Simulation summary

AsGe2MgP3Zn in P1 / r2SCAN+rVV10 / bulk modulus: 76 GPa